Simulation summary

formula, case, method, remark, electron-impact TICS at 100 eV [Å²], electron-impact TICS at 200 eV [Å²], electron-impact TICS at 500 eV [Å²], electron-impact TICS at 1000 eV [Å²]
gaseous AlMeBr2, name: dibromo(methyl)aluminium, binary-encounter-Bethe (BEB) theory on Hartree-Fock orbitals with an ωB97M-V threshold, not checked against measurements, 12.5, 9.41, 5.28, 3.14